DFT results

tetragonal TaVSi [P4/nmm, #129] | DFT (r2SCAN) | density of electronic states g(E) within roughly 0.4 eV on either side of the Fermi level 0.517 states/eV per atom
trigonal BaScIrO6 [P312, #149], Li_{i}^{0} center, supercell size: 27 atoms | DFT (LDA) (remark: doubtful) | density of electronic states g(E) within roughly 0.4 eV on either side of the Fermi level 0.756 states/eV per atom | total spin moment per cell 0.004 Bohr magnetons
hexagonal Zr4AuC2As [P-6m2, #187], Ta_{Zr} center (site 2 of 2), 1 of 16 replaced | DFT (PBEsol) | density of electronic states g(E) within roughly 0.4 eV on either side of the Fermi level 0.544 states/eV per atom
tetragonal Y3Au2Ga [P4/mmm, #123] | DFT (PBEsol) | density of electronic states g(E) within roughly 0.4 eV on either side of the Fermi level 0.663 states/eV per atom
orthorhombic Cu6InSi [Pmm2, #25], Va_{Cu}^{0} center (site 3 of 4), supercell size: 32 atoms | HISS | density of electronic states g(E) within roughly 0.4 eV on either side of the Fermi level 0.228 states/eV per atom
cubic Fe2CoGe [F-43m, #216] | DFT (PBEsol) | density of electronic states g(E) within roughly 0.4 eV on either side of the Fermi level 0.631 states/eV per atom | spin polarisation near the Fermi level -4.09 % | maximum local spin moment 2.670 Bohr magnetons
fct CoPt, Cr_{Pt} center, doped with 25% chromium | optB88-vdW | density of electronic states g(E) within roughly 0.4 eV on either side of the Fermi level 1.603 states/eV per atom | spin polarisation near the Fermi level -11.59 % | total spin moment per cell 8.652 Bohr magnetons | maximum local spin moment 2.125 Bohr magnetons
monoclinic Sr3Au2Pb4 [C2/m, #12] | hybrid DFT (HSE06) | density of electronic states g(E) within roughly 0.4 eV on either side of the Fermi level 0.331 states/eV per atom
η2-AlCu [C2/m] | BLYP | density of electronic states g(E) within roughly 0.4 eV on either side of the Fermi level 0.215 states/eV per atom
hexagonal GaTe [P6_3/mmc, #194], Pd_{Ga} center, 1 of 16 replaced | rev-vdW-DF2 | density of electronic states g(E) within roughly 0.4 eV on either side of the Fermi level 0.169 states/eV per atom
Ti2Pt3Ni3 [Pmmm] | BEEF-vdW (remark: doubtful: the average over energy may be far from the value at the Fermi level itself, and can even change the other way) | density of electronic states g(E) within roughly 0.4 eV on either side of the Fermi level 0.666 states/eV per atom
rhombohedral AgSnBi [R-3m, #166], Ag_{Sn}^{0} center, supercell size: 24 atoms | r2SCAN+SOC | density of electronic states g(E) within roughly 0.4 eV on either side of the Fermi level 0.229 states/eV per atom
monoclinic La3PdCu3 [C2, #5], Lu_{La} center (12-fold site), 1 of 15 replaced | DFT (r2SCAN) | density of electronic states g(E) within roughly 0.4 eV on either side of the Fermi level 0.769 states/eV per atom
tetragonal Ba2La4As3N2 [I4/mmm, #139] | DFT (PBEsol) | density of electronic states g(E) within roughly 0.4 eV on either side of the Fermi level 0.265 states/eV per atom | Voigt–Reuss–Hill shear modulus 28.12 GPa | VRH-averaged elastic modulus E 72.66 GPa | stiffness matrix element C11 111.1 GPa | stiffness matrix element C12 54.54 GPa | stiffness matrix element C13 27.44 GPa
tetragonal Sc2Ti2Sn2O [I4/mmm, #139], Cl_{O} center, 1 of 5 replaced | HISS (remark: doubtful: the cells may differ in a second way, such as a distortion that only some of them made, so their differences needn't come from the stated change) | density of electronic states g(E) within roughly 0.4 eV on either side of the Fermi level 0.470 states/eV per atom
hexagonal Ti2PtPdIn2 [P-6m2, #187], Zn_{In} center (next to 3 Pd, 2 Pt and 6 Ti), 1 of 12 replaced | hybrid DFT (HSE06) | density of electronic states g(E) within roughly 0.4 eV on either side of the Fermi level 0.461 states/eV per atom
monoclinic La8CoCu2 [C2/m, #12] | HSE12 | density of electronic states g(E) within roughly 0.4 eV on either side of the Fermi level 0.788 states/eV per atom
monoclinic Ba4CuAu2 [C2/m, #12] | r2SCAN+SOC | density of electronic states g(E) within roughly 0.4 eV on either side of the Fermi level 0.765 states/eV per atom
hexagonal Mn4ZnGaC2 [P-6m2, #187] | rev-vdW-DF2 | density of electronic states g(E) within roughly 0.4 eV on either side of the Fermi level 0.638 states/eV per atom | spin polarisation near the Fermi level -20.83 %
orthorhombic Y2Ir4NiGa3 [C222, #21], Au_{Ir} center (site 1 of 3), 1 of 12 replaced | DFT (PBEsol) | density of electronic states g(E) within roughly 0.4 eV on either side of the Fermi level 0.631 states/eV per atom
Sc2Ir [Fd-3m], W substituting for Sc (6-fold site), 1 in 16 | hybrid DFT (HSE06) | density of electronic states g(E) within roughly 0.4 eV on either side of the Fermi level 0.613 states/eV per atom
rhombohedral Ta3MoS7Se [R3m, #160] | DFT (LDA) | density of electronic states g(E) within roughly 0.4 eV on either side of the Fermi level 0.517 states/eV per atom
tetragonal MnPd6In [P4/mmm, #123], Va_{Mn}^{0} center, supercell size: 32 atoms | hybrid DFT (HSE06) | density of electronic states g(E) within roughly 0.4 eV on either side of the Fermi level 0.505 states/eV per atom | spin polarisation near the Fermi level -31.32 % | total spin moment per cell 17.33 Bohr magnetons | maximum local spin moment 4.458 Bohr magnetons
Ca4Ir [Pm-3m], Au substituting for Ir, 1 in 8 | hybrid DFT (HSE06) | density of electronic states g(E) within roughly 0.4 eV on either side of the Fermi level 0.516 states/eV per atom